MnCoRuSn (No. 47) / r2SCAN / magnetization M 1.15 Bohr magnetons per atom
IrWO5 (No. 107) / r2SCAN / magnetization M 0.34 Bohr magnetons per atom
FeCuN (No. 129) / HSE06 / magnetization M 1.41 Bohr magnetons per atom
TiCo2Al2 (No. 139), at 2 GPa / optB86b-vdW / magnetization M 0.50 Bohr magnetons per atom
TaMnIrRh (Pmmm) / PBEsol / magnetization M 0.50 Bohr magnetons per atom
MgZrIrMn (F-43m) / HISS / magnetization M 1.00 Bohr magnetons per atom
manganese(II) telluride (No. 36) / B3PW91 / magnetization M 0.00 Bohr magnetons per atom
Co5Pd (No. 164), at 15 GPa / PBEsol+SOC / magnetization M 1.41 Bohr magnetons per atom
VCrIr3Fe3 (No. 187) / PBEsol+SOC (remark: doubtful) / magnetization M 0.47 Bohr magnetons per atom
MoVS2Se2 (P3m1), at 4 GPa / optB86b-vdW / magnetization M 0.12 Bohr magnetons per atom
CoMn8 (No. 139), on the lattice of CoNi8 / r2SCAN (remark: doubtful) / magnetization M 0.17 Bohr magnetons per atom
Ba2CrTaO6 (No. 225) / r2SCAN (remark: not the ground state) / magnetization M 0.30 Bohr magnetons per atom
TiCrNiAl (F-43m), +2.4% uniaxial strain along [001], other dimensions held / WC / magnetization M 0.51 Bohr magnetons per atom
Ba2RuZnO6 (No. 225) / PBEsol+SOC (remark: not the ground state) / magnetization M 0.20 Bohr magnetons per atom
nickel gallate (No. 164) / HSE06 / magnetization M 0.29 Bohr magnetons per atom
Ni3In2Ge (No. 191), on the lattice of Ni3In2Sn / SCAN+rVV10 / magnetization M 0.10 Bohr magnetons per atom
Ta5Co (No. 10) / PBEsol / magnetization M 0.09 Bohr magnetons per atom
HfRu3N4 (Pm-3m) / PBEsol+SOC / magnetization M 0.29 Bohr magnetons per atom
1T-vanadium diselenide (No. 164), -1.6% biaxial strain in the (0001) plane / PBEsol / magnetization M 0.11 Bohr magnetons per atom
Fe2Sb (No. 129) / N12 / magnetization M 1.31 Bohr magnetons per atom
Ag4Co (No. 87) / AM05 / magnetization M 0.33 Bohr magnetons per atom
FeRhCoSi (F-43m), +1% uniaxial strain along [001] / r2SCAN+rVV10 / magnetization M 1.40 Bohr magnetons per atom
MnZn3Se4 (No. 215) / revTPSS / magnetization M 0.62 Bohr magnetons per atom
CoSnCl2F4 (No. 2) / PBEsol+SOC / magnetization M 0.37 Bohr magnetons per atom